Computed values

We ran DFT (r2SCAN) on the silver scandium tin selenide AgScSnSe3 (space group Cmcm, #63) and found that its Se 4p PDOS per atom integrated over occupied states is 4.7 and its occupied Se 4p band center relative to the valence band maximum is -2.51 eV.

We ran DFT (r2SCAN) on the titanium manganese iron antimonide TiMnFeSb (space group F-43m, #216) and found that its Sb 5s PDOS per atom integrated over occupied states is 1.5, its mean energy of the filled antimony 5s states measured from the Fermi level is -11.43 eV, its Sb 5p PDOS per atom integrated over occupied states is 3.9 and its mean energy of the filled antimony 5p states measured from the Fermi level is -5.07 eV.

We ran DFT (r2SCAN) on the Sr-Zn-In compound Sr4Zn2In (space group R-3m, #166) and found that its average volume per atom is 35 A^3/atom.

When Au2In2Se3S (space group C2, #5) is calculated with r2SCAN+rVV10, the average net Bader charge per Au atom is 0.04 e, the average net Bader charge per In atom is 1.17 e, the average net Bader charge per Se atom is -0.57 e and the average net Bader charge per S atom is -0.69 e.